First-principles data

Q: What does DFT (r2SCAN) give for a Mg substitutional on Hf adjacent to a C substitutional on O in ferroelectric orthorhombic HfO2 (charge +1, at a 3-fold site of O, C1 symmetry, local vibrational mode: the highest of 2) (remark: its lab check passed, but had no case like this)?
A: The harmonic wavenumber is 1079 cm-1, the harmonic wavenumber (¹³C in place of ¹²C at the defect's C) is 1050 cm-1 and the harmonic wavenumber (¹⁸O in place of ¹⁶O at an O 1.40 Å from the defect's C) is 1066 cm-1.

Task: estimate the r2SCAN+rVV10 result for the band of the N-C stretch of CH3 bonded to N (mixed with the N-C stretch of CH2 bonded to C and N; C-C stretch of CH3 bonded to C; the 2nd highest in wavenumber of 3 such; 2 modes per cell) at the reacting site after the step O-H* + Hf(NEtMe)4 → O-Hf(NEtMe)3* + HNEtMe on amorphous SiO2 with a surface OH density of 4.1 nm⁻² (1.5 nm² supercell) (remark: such values missed their lab check in r2SCAN+rVV10; one small patch, and a learned potential made the glass; the product may have lower forms).
Answer: harmonic wavenumber (intensity-weighted mean) 1126 cm-1

Q: What does DFT (PBEsol) give for the band of the O-C stretch of CH3 bonded to O (2 modes per cell) at the reacting site after the step N-H* + SiPh(OMe)3 → N-SiPh(OMe)2* + MeOH on β-Si3N4(0001) with 6.0 NH2/nm² and 6.0 NH/nm² (1.5 nm² supercell) (remark: such values missed their lab check in r2SCAN+rVV10; the product may have lower forms)?
A: The harmonic wavenumber (intensity-weighted mean) is 1088 cm-1.

Task: estimate the rev-vdW-DF2 result for the band of the antisymmetric C-H stretch of CH3 bonded to three Ru (6 modes per cell) at the reacting site after the step AlMe2* → AlMe* + Me* (earlier: AlMe3 monomer dissociates at its bond to Me) on Ru(0001) (clean) (1.0 nm² supercell) (remark: such values missed their lab check in r2SCAN+rVV10; one Me had left the Al atom beforehand, which the equation doesn't show; the product may have lower forms).
Answer: harmonic wavenumber (intensity-weighted mean) 2755 cm-1

Q: What does rev-vdW-DF2 give for the band of the bend of OH bonded to two Zn (mixed with the bend of OH bonded to Ga; the higher in wavenumber of 2 such; one mode per cell) at the reacting site before the step O-H* + O-AlMe2* → (O)2AlMe* + CH4 (earlier: AlMe3 monomer binds at O-H and loses Me as CH4) on amorphous InGaZnO4 with a surface OH density of 6.9 nm⁻² (1.2 nm² supercell) (remark: such values missed their lab check in r2SCAN+rVV10; one small patch, and a learned potential made the glass)?
A: The harmonic wavenumber is 865 cm-1.

Task: estimate the DFT (PBEsol) result for the band of the antisymmetric C-H stretch of CH3 bonded to N (2 modes per cell) at the reacting site after the step NMe2* → MeN=CH2* + H* (earlier: NMe2 is adsorbed alone) on Mo(110) (clean) (1.1 nm² supercell) (remark: such values missed their lab check in r2SCAN+rVV10; the product may have lower forms).
Answer: harmonic wavenumber (intensity-weighted mean) 2999 cm-1

Q: What does RPBE at r2SCAN's lattice give for a S substitutional on N adjacent to a P substitutional on N in Ga1 N1 (charge +1, C1 symmetry, local vibrational mode: the 3rd highest of 3, mainly a stretch of Ga-P, in a phonon gap) (remark: its lab check passed, but had no case like this)?
A: The harmonic wavenumber is 467 cm-1.

Q: What does DFT (PBEsol) give for the band of the antisymmetric deformation of GeH3 bonded to Sn (mixed with the antisymmetric deformation of GeH3 bonded to Si; 2 modes per cell) at the reacting site after the step Ge2H6(g) → GeH3* + GeH3* (at the two atoms of one dimer (bare Si and bare Sn)) on Si(001)-(2×1) slab with the remaining surface sites passivated by hydrogen (2.4 nm² supercell) (remark: the product may have lower forms)?
A: The harmonic wavenumber (intensity-weighted mean) is 843 cm-1.

Task: estimate the DFT (r2SCAN) result for N on As's site next to a vacancy of As in zinc-blende GaAs (F-43m) (charge +3, Cs symmetry, local vibrational mode: the highest of 3, mainly a stretch of Ga-N).
Answer: harmonic wavenumber 534 cm-1, harmonic wavenumber (64-site cell, one k-point) 540 cm-1 and harmonic wavenumber (¹⁵N in place of ¹⁴N at the defect's N) 518 cm-1

Q: What does r2SCAN+rVV10 give for the band of the C-C stretch of CH bonded to two C (mixed with the bend of CH bonded to Al and two C; bend of CH bonded to two C and Ru; the 4th highest in wavenumber of 4 such; one mode per cell) at the reacting site after the step RuCp2 → Ru(C5H5)* + C5H5* on Al(111) (clean) (1.1 nm² supercell) (remark: such values missed their lab check in r2SCAN+rVV10; the product may have lower forms)?
A: The harmonic wavenumber is 1025 cm-1 and the harmonic wavenumber with D in place of H is 784 cm-1.

Task: estimate the rev-vdW-DF2 result for the band of the bend of OH bonded to Hf and two La (the higher in wavenumber of 2 such; one mode per cell) at the reacting site after the step O-H* + O-HfCl3* → (O)2HfCl2* + HCl (earlier: HfCl4 binds at O-H and loses Cl as HCl) on hydroxyl-terminated hexagonal La2O3(0001) with a surface OH density of 10.0 nm⁻² (1.2 nm² supercell) (remark: such values missed their lab check in r2SCAN+rVV10; one of several forms of this termination; the product may have lower forms).
Answer: harmonic wavenumber 699 cm-1